DFT results

## Al1 Ba1 Ir1(001) (space group P4/nmm, #129)
r2SCAN+rVV10 results
surface energy: 0.3 J/m²

## Ge1 K2 S4 Zn1(100) (space group I-4, #82)
HSE06, with the vacuum from r2SCAN+rVV10 results
IP_HSE06: 6.44 eV
HSE06 electron affinity of the most stable surface: 2.81 eV

## I2 Li4 O1 (space group I4/mmm, #139)
r2SCAN+D4 results
mass density: 3.80 g cm⁻³
energy relative to competing phases: 29 meV/atom

## lanthanum orthoniobate (space group I4<sub>1</sub>/a, #88)
r²SCAN results
mass density: 5.78 g cm⁻³
energy relative to competing phases: -83 meV/atom
E<sub>coh</sub> per atom: 7.05 eV/atom
experiment: LaNbO4 (monoclinic, C2/c): density 5.906 g/cm³ (powder, X-ray density, XRD unit cell)